Computed values

We ran HSE on Ru$_{2}$Ni in No. 164 (remark: doubtful: it includes the strain energy of another functional's geometry) and found that its formation enthalpy is 0.27 eV atom⁻¹.
When TiMoC2 in R3m is calculated with r²SCAN, the formation enthalpy is -0.64 eV atom⁻¹.
We ran GGA-PBEsol on Mo$_{8}$CrW in No. 2 and found that its formation enthalpy is 0.03 eV atom⁻¹.
We ran SCAN+rVV10 on ZnPb$_{2}$Br$_{5}$Cl in No. 8 (remark: doubtful: it includes the strain energy of another functional's geometry) and found that its formation enthalpy is -1.14 eV atom⁻¹.
When SrMg$_{2}$In$_{2}$ in No. 139 is calculated with r²SCAN, the formation enthalpy is -0.25 eV atom⁻¹.
When ZnBi$_{2}$TiO$_{6}$ in No. 146 is calculated with r2SCAN+D3(BJ)-ATM, the formation enthalpy is -1.99 eV atom⁻¹.
We ran r²SCAN on WTiSi$_{2}$ in No. 99 and found that its formation enthalpy is -0.33 eV atom⁻¹.
We ran GGA-PBEsol on AgCuZnGeTe$_{4}$ in No. 82 and found that its formation enthalpy is -0.12 eV atom⁻¹.
When Y$_{2}$Si$_{3}$N$_{6}$ in No. 12 is calculated with r²SCAN, the formation enthalpy is -1.23 eV atom⁻¹.
We ran HSE on ZnPtNi$_{2}$N in No. 123 and found that its formation enthalpy is -0.10 eV atom⁻¹.
We ran HSE on SrGe$_{4}$O$_{9}$ in No. 5 and found that its formation enthalpy is -1.96 eV atom⁻¹.
We ran vdW-DF-cx on stannite Cu2ZnGeSe4 in I-42m (remark: doubtful: it includes the strain energy of another functional's geometry) and found that its formation enthalpy is -0.24 eV atom⁻¹.
When Sc$_{3}$Zr in No. 123 is calculated with DFT-LDA, the formation enthalpy is 0.02 eV atom⁻¹.
When InSnSb in P63mc is calculated with r²SCAN, the formation enthalpy is 0.00 eV atom⁻¹.
When Au$_{2}$ZnGe in No. 225 is calculated with GGA-PBEsol, the formation enthalpy is 0.02 eV atom⁻¹.
We ran MACE-MPA-0+D3(BJ) (machine-learned potential) on ScPS$_{4}$ in No. 2 and found that its formation enthalpy is -1.06 eV atom⁻¹.
We ran RPA@r2SCAN on SiAsH in No. 156 and found that its formation enthalpy is -0.01 eV atom⁻¹.
When BaRh2Sb2 in I4/mmm is calculated with rVV10, the formation enthalpy is -0.62 eV atom⁻¹.
When ordered In$_{0.5}$Al$_{0.5}$P$_{0.25}$Sb$_{0.75}$ in No. 156 is calculated with PET-MAD-S 1.6 (machine-learned potential), the formation enthalpy is -0.26 eV atom⁻¹.
We ran GGA-PBEsol on Pb$_{3}$Ge$_{7}$ in No. 160 and found that its formation enthalpy is 0.19 eV atom⁻¹.
We ran MS2 on ordered AlTe$_{0.25}$Se$_{0.5}$S$_{0.25}$ in No. 6 (remark: doubtful: it includes the strain energy of another functional's geometry) and found that its formation enthalpy is -0.76 eV atom⁻¹.
When Y3TiO in Pm-3m is calculated with LAK, the formation enthalpy is -1.17 eV atom⁻¹.
When Ca2CN2F2 in P-3m1 is calculated with DFT-LDA (remark: doubtful: it includes the strain energy of another functional's geometry), the formation enthalpy is -2.39 eV atom⁻¹.
When CaCl$_{2}$ in No. 225 is calculated with GGA-PBEsol, the formation enthalpy is -2.42 eV atom⁻¹. In experiments on CaCl2 (Pnnm), the formation enthalpy is -795 kJ/mol, or -2.747 eV/atom (298.15 K).
We ran GGA-PBEsol on MgCd4Se3Te2 in R3m and found that its formation enthalpy is -0.59 eV atom⁻¹.
We ran r²SCAN on TaV$_{3}$Zn$_{2}$C$_{2}$ in No. 156 and found that its formation enthalpy is -0.44 eV atom⁻¹.
When ordered BaI$_{0.5}$Cl$_{1.5}$ in No. 8 is calculated with HSE (remark: doubtful: it includes the strain energy of another functional's geometry), the formation enthalpy is -2.52 eV atom⁻¹.
When LiKSO$_{4}$ in No. 82 is calculated with GGA-PBEsol, the formation enthalpy is -1.96 eV atom⁻¹.
We ran HSE on NbTa$_{2}$C$_{2}$ in No. 166 and found that its formation enthalpy is -0.77 eV atom⁻¹.
When BaPtIn$_{3}$ in No. 107 is calculated with SevenNet-l3i5 (machine-learned potential), the formation enthalpy is -0.57 eV atom⁻¹.
We ran GGA-PBEsol on Y$_{2}$Ni$_{2}$Al in No. 71 and found that its formation enthalpy is -0.54 eV atom⁻¹.
When Cd$_{3}$Pt$_{4}$In in No. 139 is calculated with optB86b-vdW (remark: doubtful: it includes the strain energy of another functional's geometry), the formation enthalpy is -0.35 eV atom⁻¹.